[r2SCAN meta-GGA] MgHg2STeSe (P1): volume = 29.1 Å³ per atom